First-principles data

With HSE12, we obtain for Al$_4$NiCoIr$_2$ in P4mm, No. 99 an electronic DOS in a window of about ±0.2 eV centered on the Fermi energy of 0.143 states/eV per atom, an electron spin polarization in an energy window around E$_F$ of -9.63 % and a largest atomic spin magnetic moment of 1.463 Bohr magnetons.